DFT results

Within DFT-HSE06, an adsorbed chlorine atom on freestanding single-layer WS2 (2H phase) under a biaxial tensile strain of 4% (remark: such sites, shapes and spins missed their lab check) is found to have a Cl atom height h relative to the outer atomic plane of the sheet at charge 0 of 2.45 Å, a Bader charge of Cl for the defect in charge state 0 of -0.32 e, a total magnetic moment (spin only) in charge state -1 of 0.0 μB, a nearest-neighbour Cl–S distance in charge state -1 of 3.06 Å, a Cl atom height h relative to the outer atomic plane of the sheet at charge -1 of 2.42 Å and a Bader charge of Cl for the defect in charge state -1 of -0.73 e.

Cl adatom on free-standing monolayer SnO was studied in DFT-HSE06 (remark: such sites, shapes and spins missed their lab check), where its Cl atom height h relative to the outer atomic plane of the sheet at charge 0 equals 1.90 Å, its Bader charge of Cl for the defect in charge state 0 equals -0.65 e, its total magnetic moment (spin only) in charge state -1 equals 0.0 μB, its nearest-neighbour Cl–Sn distance in charge state -1 equals 2.58 Å, its Cl atom height h relative to the outer atomic plane of the sheet at charge -1 equals 1.82 Å and its Bader charge of Cl for the defect in charge state -1 equals -0.75 e.